Computed values

hexagonal BN, pair made of hydrogen in an interstitial position and the boron vacancy, at the measured lattice, charge 0, spin 1, about C2v symmetry, nucleus: N with 3 B at 1.44 to 1.45 Å, 2.36 Å from the atom with the most spin, mean of 2 alike, the lower in isotropic coupling's size of 2 such
functional: PBEsol on HSE06 geometries
isotropic ¹⁴N hyperfine coupling a: 5.73 MHz
axial ¹⁴N hyperfine coupling b (A∥ = a + 2b): 1.74 MHz
quadrupole coupling eQVzz/h of ¹⁴N: -0.21 MHz
net spin on the atom (in its Voronoi cell): 0.054 electrons

t-phase HfO₂ (space group P42/nmc) with 6.25 cation% Si, -1% biaxial strain relative to the polar phase's (111) plane, lowest-energy orientation for this phase, one Hf₃₀Si₂O₆₄ SQS cell
functional: r2SCAN+rVV10
remark: the tetragonal cell is distorted, and is tetragonal only on average
volume per cation site: 33.14 Å³
mean in-plane stress (positive if tensile): 1.7 GPa

non-crystalline In–Ga–Zn oxide with [In]:[Ga]:[Zn] = 3:1:2, O atom (bonded to 2 In and 1 Ga at 1.85 to 2.17 Å), no defects, quench #4
functional: LAK on r2SCAN geometries
remark: such values missed their lab check; a learned potential made the glass
quadrupole coupling C_Q of ¹⁷O: 4.06 MHz

Mo/N-terminated β-Mo₂N(001) with adsorbed MoO₂(HCl)(NH₂)
functional: r2SCAN+rVV10//rev-vdW-DF2
remark: the same calculation in rev-vdW-DF2 missed its lab check; a bond is so stretched that an adsorbate may be little more than its pieces; some starts fell apart, so it may be short-lived
formation energy (against Mo(s), HCl(g), NH3(g), H2O(g) and H2(g)): -3.58 eV

Si substituting for In, with H added, near the a-HfO₂/a-In₂O₃ interface, 3.1 Å into the a-In₂O₃ from interface 1
functional: HISS
remark: one site in one model; shallow levels aren't counted; includes a wider rearrangement of the stack
stable charge with the Fermi level at the VBM of amorphous In2O3: 4 e
stable charge with the Fermi level at the CBM of amorphous In2O3: 2 e

interstitial H in amorphous Ga-Zn oxide (Ga:Zn = 2:1), charge -1, as a hydroxyl whose O is bonded to Ga at 1.91 Å, Zn at 1.98 Å, with the next O 2.1 Å from H
functional: r2SCAN meta-GGA
remark: a learned potential made the glass; this method's wavenumbers just missed their lab check
harmonic O-H stretch wavenumber: 3720 cm-1
O-H bond length: 0.966 Å
Bader charge of H: 0.57 e

F-transfer step from adsorbed CF₂O to the Co(0001) surface, CF₂O* → CFO* + F*
functional: rev-vdW-DF2
C-F distance in the transition state (breaking bond): 1.66 Å
magnitude of the transition state's imaginary frequency (rigid slab): 217 cm-1
net Bader charge on the adsorbate in the transition state: -0.96 e
zero-point correction to the forward barrier: -0.03 eV

gas-phase dissociative electron attachment e⁻ + ZnMe(OH) → ZnMe⁻ + OH
functional: ωB97M-V//ωB97X-D3(BJ)
remark: not checked against measurements
thermochemical threshold energy at 0 K: 3.56 eV

rutile SnO2 (space group P42/mnm), vacancy on O's site, neutral, 1e20 defects/cm³, 300 K, relaxation-time approximation
functional: PBEsol (partly with r2SCAN force constants) + T-matrix and Boltzmann transport
remark: the same calculation in r2SCAN missed its lab check; a lower structure may have been missed; this charge state may not be the stable one
phonon frequency (below which 50% of the heat is carried): 3.4 THz
phonon mean free path (below which 50% of the heat is carried): 25 nm

BaMgSi (space group P4/nmm), after r2SCAN structural relaxation
functional: DFT (PBEsol)
ballistic conductance per area (across the (001) plane): 0.0463 ×10¹⁵ S/m²
ballistic conductance per area (across the (100) plane): 0.0766 ×10¹⁵ S/m²
ballistic conductance per area (across the (110) plane): 0.0754 ×10¹⁵ S/m²
ballistic conductance per area (across the (101) plane): 0.0693 ×10¹⁵ S/m²
ballistic conductance per area (across the (111) plane): 0.0722 ×10¹⁵ S/m²

amorphous SiO₂ bearing 4.1 silicon-bound CH₃ groups per square nanometer, C atom (in C2H6Ga; bonded to 3 H and Ga; one of 2 alike) of reacted GaMe3 (split into C2H6Ga (on O) and CH3 (on Si)), θ = 0.69 nm⁻²
functional: PBEsol ΔSCF on r2SCAN+rVV10 geometries
remark: its lab check passed, but had no case like this; one small patch, and a learned potential made the glass; other products may be lower
core-level C 1s binding energy (from the vacuum level of the adsorbate-free surface, calibrated to one measured line): 289.44 eV

diamond cubic Si (space group Fd3̄m), pair made of fluorine in an interstitial position and a silicon vacancy, charge 0, spin 1/2, about Cs symmetry, nucleus: Si with 4 Si at 2.35 to 2.36 Å, 3.72 Å from the atom with the most spin
functional: DD-PBE0 on HSE06 geometries
remark: the isotropic part lacks core polarization
isotropic ²⁹Si hyperfine coupling a: -35.0 MHz
axial ²⁹Si hyperfine coupling b (A∥ = a + 2b): -4.38 MHz

initially bare wurtzite-structure ZnO(101̄0) in which each of 3.0 O per nm² has been replaced by 2 Br, periodic surface cell, 1.34 nm² in area
functional: r2SCAN+rVV10
remark: a rebuilt layer, which a real surface needn't reach
highest occupied level of the slab (relative to vacuum): -6.54 eV
lowest unoccupied level of the slab (relative to vacuum): -5.15 eV

monoclinic HfO₂ (space group P2₁/c), iron replacing hafnium, charge +1, spin 5/2, about C1 symmetry, nucleus: O with 1 Fe at 1.98 Å and 3 Hf at 2.18 to 2.46 Å, 1.98 Å from the atom with the most spin
functional: HSE06 hybrid DFT
net p spin on the atom (in its PAW sphere): 0.009 electrons

the gas-phase dissociative electron attachment e⁻ + InCl2(NiPr2) → InCl2 + NiPr2⁻
functional: B2GP-PLYP-D3(BJ)//ωB97X-D3(BJ)
remark: not checked against measurements
thermochemical threshold energy at 0 K: 1.77 eV

gas-phase reaction [Nb(OEt)5]2 → 2 Nb(OEt)5
functional: a collision-limit estimate on ωB97M-V//PBE0-D3(BJ)
remark: not checked against measurements
log10 of an upper bound on the high-pressure rate constant in s⁻¹ (200 °C): 5.0
log10 of an upper bound on the high-pressure rate constant in s⁻¹ (300 °C): 7.9
log10 of an upper bound on the high-pressure rate constant in s⁻¹ (400 °C): 10.0

H-transfer step from adsorbed CH₃C(CH)C(CH)CH₃ to the Ru(101̄1) surface, CH₃C(CH)C(CH)CH₃* → CH₃C(C)C(CH)CH₃* + H*
functional: RPBE//rev-vdW-DF2
remark: not checked against measurements
reaction energy (each species adsorbed separately): -0.66 eV

amorphous Al₂O₃ with OH (rearranged, 3.6 HF adsorbed per nm²), removal of one surface atom as H2O(g), periodic surface cell, 1.11 nm² in area
functional: r2SCAN+rVV10
remark: not checked against measurements; a rebuilt layer, which a real surface needn't reach; an upper bound; one patch of a glass that a learned potential made
removal energy (at the easiest site found, with any ligands taken from the surface): 0.88 eV

InGaZnO₄ (amorphous, low density, 5.53 g/cm³), Zn atom (neighbours O at 1.86, 1.90, 2.17 and 2.21 Å; nearest metal Zn at 2.75 Å; 2.64 Å from the defect) at an O vacancy holding one H (charge 0; as H on metal; the missing O was bonded to 1 In, 2 Ga and 1 Zn; nearest metals Ga at 1.8 Å, In at 2.5 Å, Ga at 2.6 Å, Zn at 2.6 Å and Zn at 3.3 Å)
functional: r2SCAN meta-GGA
remark: a learned potential made the glass; it may ionize in a larger cell; this form is never the stable one in HSE06
net s spin on the atom (in its PAW sphere): 0.002 electrons
net p spin on the atom (in its PAW sphere): 0.014 electrons
net d spin on the atom (in its PAW sphere): 0.029 electrons

ferroelectric LiTaO₃ (space group R3c), arsenic replacing lithium
functional: HSE06 hybrid DFT
remark: the host's gap is unsure
transition level above valence band (+4/+2): 2.98 eV
transition level below conduction band (+4/+2): 2.51 eV

O on S's site in free-standing monolayer 1T-PtS2
functional: rev-vdW-DF2
remark: not checked against measurements
formation energy when neutral (from O2 gas and α-S): -0.01 eV

dissociative electron capture by FeI yielding Fe⁻ + I in the gas phase
functional: B2GP-PLYP-D3(BJ)//ωB97X-D3(BJ)
remark: not checked against measurements; includes a large, rough spin-orbit shift; a ground state's spin is unsure
thermochemical threshold energy at 0 K: 2.05 eV

unpassivated RuO₂(110) surface, reaction HfCl4 → HfCl3* + Cl* (dissociative adsorption), slab model with a 1.18 nm² lateral cell
functional: r2SCAN+rVV10
remark: r2SCAN+rVV10's magnetism here may be an artefact
Hf-Cl distance at the transition state (a bond that the reaction breaks): 3.24 Å
lower bound on the transition state's imaginary frequency: 46 cm-1

Me2AlCl on Ge(110) whose top Ge atoms each carry one H, associative (non-dissociative) adsorption at 0.74 nm⁻²
functional: rev-vdW-DF2//r2SCAN+rVV10
remark: not checked against measurements; counts from the monomer, though the vapour can be largely dimers
adsorption energy (negative if bound): -0.51 eV